Calculated properties

C on As's site with added H near the interface of Al2O3 on As-terminated In0.5Ga0.5As(001), 3.8 Å inside the In0.5Ga0.5As from interface 1, where its top As-terminated (001) surface meets Al2O3 / HISS (remark: one site in one model; not checked against measurements) / passivation reaction energy relative to H2 molecules, with the Fermi level at In0.5Ga0.5As midgap (negative if exothermic): -1.04 eV
amorphous SiO2 slab carrying 4.1 F atoms per nm² of surface, etch step (*O)2SiF2 + HF(g) → (*O)SiF3 + *OH (HF breaking the Si-O back bond; once the site has reacted with 1 HF), at the Si atom initially bonded to two F (1.56, 1.57 Å) and two O (1.60, 1.60 Å), 1.60 Å bond cleaved, 1.45 nm² surface cell / transition-state theory on HSE06-D3(BJ)//r2SCAN+rVV10 with a ωB97M-V cluster correction (remark: r2SCAN+rVV10 missed its lab check on barriers; one patch of a glass that a learned potential made; one site of one small amorphous model; the surface is metastable, as it has a lower form) / log base 10 of the number of barrier crossings per second per open site from the gas at 25 °C and 1 Torr: -12.4 / log base 10 of the number of barrier crossings per second per open site from the gas at 250 °C and 1 Torr: -6.3 / log base 10 of the number of barrier crossings per second per open site from the gas at 600 °C and 1 Torr: -2.9 / log₁₀ of the surface reaction rate constant k (s⁻¹) from the adsorbed state at 25 °C: -7.4 / log₁₀ of the surface reaction rate constant k (s⁻¹) from the adsorbed state at 250 °C: 0.9 / log₁₀ of the surface reaction rate constant k (s⁻¹) from the adsorbed state at 600 °C: 5.2
wurtzite ZnO [P63mc], silver at the zinc position paired with lithium at the zinc position, most stable geometry for each charge state / HSE06 (remark: the pair may not be bound; not checked against measurements) / trace of the relaxation volume tensor for q = -2, EF at the VBM: 4.4 Å3 / relaxation volume ΔV_rel of the -2 charge state, Fermi energy at the conduction band edge: -0.8 Å3 / slope of defect formation energy vs. (001) biaxial tensile strain, charge state -2, Fermi level at VBM: -29 meV/% / dE_f/dε for uniaxial stress ∥ [100] (ε > 0 in tension, q = -2, EF = E_VBM, min. over orientations): -9 meV/% / max. dE_f/dε over orientations (uniaxial stress ∥ [100], tensile ε > 0, q = -2, EF = E_VBM): -7 meV/%
AlI3 adsorbed on Al/Cu-terminated η2-CuAl(001) (axes b < c < a) / RPBE//rev-vdW-DF2 (remark: the same calculation in rev-vdW-DF2 missed its lab check on binding energies) / free energy of adsorption with harmonic vibrational contributions at 200 °C and 10 Pa: -0.10 eV / free energy of adsorption with harmonic vibrational contributions at 300 °C and 10 Pa: 0.17 eV / free energy of adsorption with harmonic vibrational contributions at 400 °C and 10 Pa: 0.43 eV
the reaction Al(MeCp)I* → Al(MeCp)* + I* on Al-terminated D023-ZrAl3(110) / optB88-vdW//rev-vdW-DF2 (remark: this method puts whole depositions too far uphill) / ΔrE for separately adsorbed species: -0.13 eV
uncovered (0001) face of cobalt, O atom (bonded to C, and to 3 Co of the surface) of intact adsorbed butanal, adsorbed at an areal density of 1.19/nm² / r2SCAN ΔSCF on r2SCAN+rVV10 geometries (remark: not checked against measurements) / core-level O 1s binding-energy shift (relative to O bonded to C in gaseous butanal, after adding the adsorbate-free surface's work function): -1.86 eV / initial-state part of the O 1s shift (relative to O bonded to C in gaseous butanal, after adding the adsorbate-free surface's work function): 2.35 eV / final-state (screening) part of the O 1s shift (relative to O bonded to C in gaseous butanal, after adding the adsorbate-free surface's work function): -4.21 eV
Ga vacancy decorated with 3 H near the a-SiO2/a-InGaZnO4 heterointerface, z = 2.6 Å into amorphous InGaZnO4, with z = 0 at interface 1 / TASK (remark: one site in one model; one charge is only metastable; the glass itself may hold the carrier; includes a wider rearrangement of the stack; the same calculation in HSE06 missed its lab check) / Et − Ev (+2/0), a-InGaZnO4: -0.04 eV / Et − Ev (+1/0), a-InGaZnO4: -0.94 eV
amorphous oxide of Ga and Zn in the atomic ratio 2:1, O atom (neighbours Ga at 1.82 Å (which has 4 O), Ga at 1.91 Å (4 O), Ga at 1.92 Å (4 O); 1.72 Å from the defect) at an O vacancy (charge +2; the missing O was bonded to 2 Ga and 1 Zn; nearest metals Ga at 1.8 Å, Zn at 2.3 Å, Ga at 2.4 Å, Ga at 3.1 Å and Ga at 3.1 Å) / HSE06 ΔSCF on r2SCAN geometries (remark: not checked against measurements; a learned potential made the glass; without the cell's charged background, about 0.2 eV higher per unit of positive charge) / O 1s core-level shift (CLS) from the mean O binding energy in the pristine film: 0.98 eV
a free-standing (001) film of 6 cation layers cut from antipolar orthorhombic (Pbca) ZrO2, indexed on a 10.1 × 5.3 × 5.1 Å cell, bare, doped with 2 Y for Zr and 1 O vacancy per 53 Å² cell, dopants in the middle layers / one-shot HSE06 on r2SCAN+rVV10 orbitals and geometries (remark: not checked against measurements; the doped film is only metastable; includes a rearrangement of a face) / dopant solution energy (bixbyite Y2O3 consumed, monoclinic ZrO2 formed): 0.218 eV per Y
zinc-blende-type AlN alloyed with B and Gd at cation fractions of 8.33% and 8.33%, respectively, σ = 0, single SQS configuration, Al40B4Gd4N48 / LDA (remark: not checked against measurements) / relative energy (wurtzite phase = 0): 44.7 meV per formula unit
gaseous Ag(C2H4), name: (ethylene)silver / G0W0@ωB97X-D3(BJ)//ωB97X-D3(BJ) (remark: not checked against measurements) / binding energy of the occupied level numbered 1 from the HOMO, degenerate sets counted once: 6.2 eV / binding energy of the occupied level numbered 2 from the HOMO, degenerate sets counted once: 10.6 eV / binding energy of the occupied level numbered 3 from the HOMO, degenerate sets counted once: 10.8 eV / binding energy of the occupied level numbered 4 from the HOMO, degenerate sets counted once: 11.4 eV / binding energy of the occupied level numbered 5 from the HOMO, degenerate sets counted once: 11.6 eV / binding energy of the occupied level numbered 6 from the HOMO, degenerate sets counted once: 11.9 eV
zinc-blende-type ZnO alloyed with Al, with cation-site fractions of 4.17% Al and 2.08% compensating vacancies, σ = 0, single SQS configuration, Zn45Al2O48 / LDA (remark: not checked against measurements) / relative energy (wurtzite phase = 0): 14.0 meV per formula unit